| formula | symmetry | case | theory | remark | result |
|---|---|---|---|---|---|
| PbCdSTe | Pmm2 | - | TPSS | - | mean atomic volume 30.5 Å3/atom |
| Ga3Al2P2Bi3 | R3m | - | PET-MAD-S 1.6 (machine-learned potential) | - | elastic stiffness c44 27.52 GPa; VRH Poisson's ratio 0.264; aggregate compressional wave velocity VP 3.960 km/s; vt (polycrystal) 2.243 km/s; elastic-constant Debye temperature TD 247.1 K |
| NiPt2Ti | P4/mmm | keeping the ZrPt2Ni lattice | SCAN | - | magnetic moment per atom 0.00 μB per atom |
| ordered Mg0.5Hg0.25Zn0.25Te | P-4m2 | - | optB88-vdW | - | CBM effective mass 0.10 m₀ |
| Al3CoTi2 | R-3m | pressurized to 4 GPa | DFT-r2SCAN | - | lattice parameter along the a axis 5.020 Å; c 11.72 Å; crystallographic density Dx 4.588 g/cm3; avg. NN distance rNN 2.561 Å; shortest bond length from Co to its first coordination sphere 2.432 Å; distance from Co to its farthest first-shell neighbor 2.432 Å |
| W2InCsO8 | P-3m1 | (10-10) in-plane biaxial strain of -2% | DFT-r2SCAN | - | computed minimum direct band gap 5.199 eV |
| Sr3SbBr3 | Pm-3m | - | HISS | - | elastic stiffness c44 12.54 GPa; VRH Poisson's ratio 0.237; aggregate compressional wave velocity VP 3.655 km/s; vt (polycrystal) 2.146 km/s; elastic-constant Debye temperature TD 210.8 K |
| ordered CaPd2Si0.5Ge0.5Bi | Amm2 | - | SevenNet-0 (machine-learned potential) | - | ΔHf -0.61 eV/atom |
| Hf2CN4 | P-3m1 | - | RPA@r²SCAN | - | ΔHf -1.12 eV/atom |
| BiCdCsBr6 | P312 | - | SOGGA | - | mean atomic volume 40.3 Å3/atom |
| GaHgPdBa | R3m | - | r²SCAN+SOC | - | mean atomic volume 26.0 Å3/atom |
| Rh2TaB4 | Immm | - | SCAN+rVV10 | doubtful: it includes the strain energy of another functional's geometry | ΔHf -0.54 eV/atom |